Within r2SCAN+SOC, potassium dihydrogen phosphate (space group Cc, monoclinic) is found to have a SOC-induced valence-band spin splitting of 0.00 meV and a conduction band spin-splitting energy of 0.00 meV. NaAgAl2S4 (space group I-42m, tetragonal) was studied in r2SCAN+SOC, where its SOC-induced valence-band spin splitting equals 0.00 meV and its conduction band spin-splitting energy equals 0.00 meV. Within r2SCAN+SOC, Y3CuGeS7 (space group P63) is found to have a SOC-induced valence-band spin splitting of 29 meV and a conduction band spin-splitting energy of 1 meV. silver aluminate (space group I-42d, tetragonal) was studied in r2SCAN+SOC, where its SOC-induced valence-band spin splitting equals 32 meV and its conduction band spin-splitting energy equals 0.00 meV. Within r2SCAN+SOC, Sr6Si2O (space group P21/c) is found to have a SOC-induced valence-band spin splitting of 0.00 meV, a valence-band spin-splitting coefficient α of 0.00 eV Å, a conduction band spin-splitting energy of 0.00 meV and a spin-splitting strength α in the conduction band of 0.00 eV Å. Within r2SCAN+SOC, Ba11InAs9 (space group Iba2, orthorhombic) is found to have a SOC-induced valence-band spin splitting of 0.00 meV, a valence-band spin-splitting coefficient α of 0.08 eV Å and a conduction band spin-splitting energy of 7 meV. Cd(PF6)Cl (space group P1, triclinic) was studied in r2SCAN+SOC, where its SOC-induced valence-band spin splitting equals 2 meV and its conduction band spin-splitting energy equals 0.00 meV. IOCl (space group P21/c, monoclinic) was studied in r2SCAN+SOC, where its SOC-induced valence-band spin splitting equals 0.00 meV, its valence-band spin-splitting coefficient α equals 0.00 eV Å, its conduction band spin-splitting energy equals 0.00 meV and its spin-splitting strength α in the conduction band equals 0.00 eV Å. TlSrVS4 (space group P21/m) was studied in r2SCAN+SOC, where its SOC-induced valence-band spin splitting equals 0.00 meV, its valence-band spin-splitting coefficient α equals 0.00 eV Å, its conduction band spin-splitting energy equals 0.00 meV and its spin-splitting strength α in the conduction band equals 0.00 eV Å. Within r2SCAN+SOC, RbIn2Sn2Cl7 (space group Imm2, orthorhombic) is found to have a SOC-induced valence-band spin splitting of 13 meV and a conduction band spin-splitting energy of 200 meV. C35H30BrFN4O4 (space group P1, triclinic) was studied in r2SCAN+SOC, where its SOC-induced valence-band spin splitting equals 0.00 meV and its conduction band spin-splitting energy equals 0.00 meV. BaSrZnN2 (space group I4mm) was studied in r2SCAN+SOC, where its SOC-induced valence-band spin splitting equals 0.00 meV and its conduction band spin-splitting energy equals 0.00 meV. Na5InS4 (space group P21/m, monoclinic) was studied in r2SCAN+SOC, where its SOC-induced valence-band spin splitting equals 0.00 meV, its valence-band spin-splitting coefficient α equals 0.00 eV Å, its conduction band spin-splitting energy equals 0.00 meV and its spin-splitting strength α in the conduction band equals 0.00 eV Å. Rb2LiAsO4 (space group Cmc21, orthorhombic) was studied in r2SCAN+SOC, where its SOC-induced valence-band spin splitting equals 0.00 meV and its conduction band spin-splitting energy equals 0.00 meV. Within r2SCAN+SOC, KScSiSe4 (space group P21/m, monoclinic) is found to have a SOC-induced valence-band spin splitting of 0.00 meV, a valence-band spin-splitting coefficient α of 0.00 eV Å, a conduction band spin-splitting energy of 0.00 meV and a spin-splitting strength α in the conduction band of 0.00 eV Å. K2CdSn (space group Cmcm, orthorhombic) was studied in r2SCAN+SOC, where its SOC-induced valence-band spin splitting equals 0.00 meV, its valence-band spin-splitting coefficient α equals 0.00 eV Å, its conduction band spin-splitting energy equals 0.00 meV and its spin-splitting strength α in the conduction band equals 0.00 eV Å.